First-principles data

## S1 Se1 Zn2(010) surface (#26), 13.7 Å thick layer
LDA results
surface energy: 0.55 J/m2

## La2 Ni1 Sb4 Zn1 (#115), neutral zinc monovacancy (V_Zn), supercell of 32 atoms
GGA-PBE results
mean outward shift of the defect site's first shell of neighbours: -0.237 Å
largest shift of a host atom: 0.282 Å

## Br4 Co1 Ni1 (#12)
rev-vdW-DF2 results
magnetic moment: 0.82 μB/atom

## Al2CS (R3m)
HSE results
calculated band gap: 1.71 eV

## Mo2 Ta2 W1(010) surface (#8), 9.1 Å thick layer
GGA-PBE results
work function: 4.60 eV

## In2 N5 Sc3 (#166), neutral scandium on the indium site (Sc_In), 30-atom cell, chemical potentials of the pure elements
GGA-PBEsol results
formation energy: -4.42 eV

## C54 TiSi2 (#70), tin dopant on a silicon site (Sn_Si), 1-in-24 doping, with +2.4% equibiaxial strain parallel to (001)
GGA-PBE results
substitution energy: 1.08 eV

## Au3 K2(100) surface (#71), 4.8 Å thick layer
GGA-PBE results
density of states within about 0.2 eV of the Fermi level: 0.372 states/eV per atom